DFT results

[r²SCAN ΔSCF on HSE06 geometries] Si(110) with an overlayer of SiO2, Si atom (bonded to 2 O at 1.62 Å and 2 Si at 2.32 to 2.35 Å; bonded to the added O; 1.0 Å into the Si from the interface) at interstitial O (charge 0; 0.3 Å into the Si from the interface) in a stack (remark: atoms' shifts narrowly missed their lab check; one small model of the interface; the frozen core made Si's shifts 12% too large in test molecules): change in the same atom's Si 2p binding energy on introducing the defect = 0.57 eV
[HSE06 ΔSCF] a-ZrO2/a-SiO2 stack, Si atom (bonded to 4 O at 1.57 to 1.73 Å; 2.2 Å from the defect's centre; 1.5 Å into the amorphous SiO2 from the interface) at an O vacancy (charge +2; 3.1 Å into the amorphous SiO2 from the interface) in a stack (remark: atoms' shifts narrowly missed their lab check; one small model of the interface; the frozen core made Si's shifts 12% too large in test molecules; not converged with the cell's size): Si 2p binding energy shift relative to the average inside the defect-free amorphous SiO2 = 0.61 eV
[HSE06 ΔSCF] a-SiO2/a-InGaZnO4 stack, Si atom (bonded to 3 O at 1.56 to 1.59 Å; 4.1 Å from the defect's centre; 0.6 Å into the amorphous SiO2 from the interface) at an O vacancy with added S (charge +6; 2.8 Å into the amorphous InGaZnO4 from the interface) in a stack (remark: atoms' shifts narrowly missed their lab check; one small model of the interface; includes a wider rearrangement of the stack; an unsure alignment; atoms move off their sites; the passivant doesn't stay bonded at the defect; the frozen core made Si's shifts 12% too large in test molecules): change in the same atom's Si 2p binding energy on introducing the defect = 2.00 eV
[r²SCAN ΔSCF on HSE06 geometries] Si(001) with an overlayer of Si4O5N2, Si atom (bonded to 1 H at 1.47 Å, 2 O at 1.64 to 1.68 Å and 1 N at 1.76 Å; bonded to the added H; 1.7 Å into the amorphous Si4O5N2 from the interface) at an O vacancy with added H (charge 0; spin moment 1 μB; 0.3 Å into the amorphous Si4O5N2 from the interface) in a stack (remark: atoms' shifts narrowly missed their lab check; one small model of the interface; the mean of any spin-split line; the frozen core made Si's shifts 12% too large in test molecules; includes this model's interface dipole): ΔE_B(Si 2p) referenced to the mean E_B inside the Si without the defect = 3.39 eV
[PBEsol ΔSCF on r²SCAN geometries] HfSiO4 (space group No. 141), N atom occupying an O lattice site next to antisite Si on the Hf sublattice, charge +1, atom: Si with 5 O at 1.82 to 1.93 Å, 1 N at 1.86 Å and 1 Si at 2.63 Å, part of the defect (remark: such values missed their lab check; the frozen core may make Si's shifts 10 to 20% too large): E_B(Si 2p) − E_B(Si 2p, perfect crystal) = 1.93 eV
[PBEsol ΔSCF on HSE06 geometries] SiO2/Si0.75Ge0.25(001) strained to Si, Si atom (bonded to 3 Si at 2.32 to 2.36 Å and 1 Ge at 2.39 Å; 3.8 Å from the defect's centre; 7.8 Å into the Si0.75Ge0.25 from the interface) at a Ge vacancy (charge -1; spin moment 1 μB; 7.7 Å into the Si0.75Ge0.25 from the interface) in a stack (remark: atoms' shifts narrowly missed their lab check; one small model of the interface; the alloy is an ordered stand-in; the mean of any spin-split line; the frozen core made Si's shifts 12% too large in test molecules): Si 2p binding energy shift referenced to the average in the interior of defect-free Si0.75Ge0.25 = -0.51 eV
[r²SCAN ΔSCF on HSE06 geometries] coherent epitaxial Si0.5Ge0.5 film on Si(001), Si atom (bonded to 2 Si at 2.35 to 2.61 Å and 2 Ge at 2.40 to 2.48 Å; 2.0 Å from the defect's centre; 4.6 Å into the Si0.5Ge0.5 from the interface) at a Si vacancy (charge -2; 3.5 Å into the Si0.5Ge0.5 from the interface) in a stack (remark: atoms' shifts narrowly missed their lab check; one small model of the interface; the frozen core made Si's shifts 12% too large in test molecules): change in the same atom's Si 2p binding energy on introducing the defect = -0.69 eV
[HSE06 ΔSCF] o-phase Hf0.5Zr0.5O2(100) on an amorphous SiO2 layer, Si atom (bonded to 3 O at 1.63 to 1.70 Å and 1 Si at 2.40 Å; 1.3 Å from the defect's centre; 0.7 Å into the amorphous SiO2 from the interface) at an O vacancy (charge 0; 1.9 Å into the amorphous SiO2 from the interface) in a stack (remark: atoms' shifts narrowly missed their lab check; one small model of the interface; the alloy is an ordered stand-in; the frozen core made Si's shifts 12% too large in test molecules): change in the same atom's Si 2p binding energy on introducing the defect = -0.47 eV
[r²SCAN ΔSCF on HSE06 geometries] Si(001) with an overlayer of Si3N4, Si atom (bonded to 3 Si at 2.36 to 2.50 Å; 2.1 Å from the defect's centre; 8.2 Å into the Si from the other interface) at a Si vacancy (charge 0; 9.3 Å into the Si from the interface) in a stack (remark: atoms' shifts narrowly missed their lab check; one small model of the interface; the frozen core made Si's shifts 12% too large in test molecules): change in the same atom's Si 2p binding energy on introducing the defect = -0.08 eV
[r²SCAN ΔSCF on HSE06 geometries] 4H-SiC substrate with its polar faces covered by nitrided SiO2, Si atom (bonded to 2 N at 1.78 to 1.82 Å and 2 C at 1.92 to 1.95 Å; 2.5 Å from the defect's centre; 1.3 Å into the 4H-SiC from the interface at the C face (000-1) of 4H-SiC) at an O vacancy (charge 0; 0.6 Å into the amorphous SiO2 from the interface at the C face (000-1) of 4H-SiC) in a stack (remark: atoms' shifts narrowly missed their lab check; one small model of the interface; a lower structure may be missing; the frozen core made Si's shifts 12% too large in test molecules): Si 2p CLS vs. the mean BE inside defect-free 4H-SiC = 1.29 eV
[HSE06 ΔSCF on r²SCAN geometries] AlN, Si atom occupying an Al lattice site next to a Zn atom occupying an Al lattice site, charge 0, atom: Si with 4 N at 1.73 to 1.79 Å, part of the defect (remark: such values missed their lab check; the frozen core may make Si's shifts 10 to 20% too large): ΔE_B(Si 2p) relative to Si_Al (q = +1) = -0.64 eV
[HSE06 ΔSCF] GaN with SiO2 films on its polar faces, Si atom (bonded to 3 O at 1.58 to 1.60 Å and 1 F at 1.68 Å; bonded to the added F; 2.0 Å into the amorphous SiO2 from the interface at the Ga face (0001) of GaN) at an O vacancy with added F (charge +1; 1.0 Å into the amorphous SiO2 from the interface at the Ga face (0001) of GaN) in a stack (remark: atoms' shifts narrowly missed their lab check; one small model of the interface; the frozen core made Si's shifts 12% too large in test molecules): Si 2p binding energy shift relative to the average inside the defect-free amorphous SiO2 = 0.72 eV
[HSE06 ΔSCF] HfO2/SiO2/Si0.75Ge0.25(001) (channel strained to Si), Si atom (bonded to 1 O at 1.65 Å, 1 Br at 2.25 Å, 1 Si at 2.31 Å and 1 Ge at 2.32 Å; bonded to the added Br; 0.8 Å into the Si0.75Ge0.25 from the Si0.75Ge0.25/SiO2 interface at the channel's upper face) at a Si dangling bond (backed by one Ge, one O and one Si) with added Br (charge 0; 0.2 Å into the Si0.75Ge0.25 from the Si0.75Ge0.25/SiO2 interface at the channel's upper face) in a stack (remark: atoms' shifts narrowly missed their lab check; one small model of the interface; the alloy is an ordered stand-in; the frozen core made Si's shifts 12% too large in test molecules): change in the same atom's Si 2p binding energy on introducing the defect = 0.64 eV
[HSE06 ΔSCF] Al2O3 on Si(001), Si atom (bonded to 2 O at 1.70 to 1.72 Å and 2 Si at 2.34 to 2.36 Å; 4.4 Å from the defect's centre; 0.6 Å into the Si from the interface) at interstitial H (charge +1; 1.5 Å into the amorphous Al2O3 from the interface) in a stack (remark: atoms' shifts narrowly missed their lab check; one small model of the interface; the frozen core made Si's shifts 12% too large in test molecules): change in the same atom's Si 2p binding energy on introducing the defect = 0.31 eV
[PBEsol ΔSCF on r²SCAN geometries] TiN(001)/amorphous SiO2/TiN(001) with an excess of 1.7 O atoms nm⁻², Si atom (bonded to 1 H at 1.50 Å and 3 O at 1.60 to 1.71 Å; bonded to the added H; 2.6 Å into the amorphous SiO2 from the electrode's outer plane) at H on O's site (2.0 Å into the amorphous SiO2 from the electrode's outer plane) in a stack (remark: atoms' shifts narrowly missed their lab check; one small model of the interface; the frozen core made Si's shifts 12% too large in test molecules): change in the same atom's Si 2p binding energy on introducing the defect = -0.56 eV, contribution of initial-state effects to the silicon 2p XPS shift compared with the same atom without the defect = -0.30 eV, final-state relaxation contribution to the Si 2p BE shift vs. the same atom with no defect = -0.26 eV
[PBEsol ΔSCF on HSE06 geometries] Al0.25Ga0.75N with Si3N4 films on its polar faces, Si atom (bonded to 4 N at 1.69 to 1.81 Å; 1.7 Å from the defect's centre; 3.0 Å into the amorphous Si3N4 from the interface at the N face (000-1) of Al0.25Ga0.75N) at an N vacancy (charge +3; 4.0 Å into the amorphous Si3N4 from the interface at the N face (000-1) of Al0.25Ga0.75N) in a stack (remark: atoms' shifts narrowly missed their lab check; one small model of the interface; the frozen core made Si's shifts 12% too large in test molecules): change in the same atom's Si 2p binding energy on introducing the defect = 1.95 eV, contribution of initial-state effects to the silicon 2p XPS shift compared with the same atom without the defect = 2.01 eV, final-state relaxation contribution to the Si 2p BE shift vs. the same atom with no defect = -0.06 eV